Computed values

With mBEEF, we obtain for ScGa2AlN4 [Amm2] (-0.75% uniaxial strain along [100]) a computed direct band gap of 3.088 eV.
With SOGGA11-X, we obtain for Sr<sub>2</sub>HfPtO<sub>6</sub> [No. 12] (+1.5% equibiaxial strain in (001)) a computed direct band gap of 5.847 eV.
With GGA-PBEsol, we obtain for HfSn3S7Se [R3m] a computed direct band gap of 0.570 eV.
With HSE, we obtain for CdSiN<sub>2</sub> [No. 122] (external pressure of 15 GPa) a computed direct band gap of 4.083 eV.
Calculations on LaTeCl [No. 186] with GW (G0W0@PBE) yield a computed direct band gap of 4.106 eV.
With HSEsol+SOC, we obtain for PbSnSSe [P2/m] (-0.8% biaxial strain in the (010) plane) a computed direct band gap of 0.367 eV, an E(ε) − E(0) of 1.739 meV atom⁻¹ and a mean in-plane stress σ<sub>∥</sub> (positive = tensile) of -1.212 GPa.
With evGW@r²SCAN, we obtain for ZrSSe [No. 62] a computed direct band gap of 1.587 eV.
Calculations on Sn<sub>6</sub>STe<sub>5</sub> [No. 12] (fixed Pb<sub>6</sub>STe<sub>5</sub> cell) with HSE yield a computed direct band gap of 0.294 eV.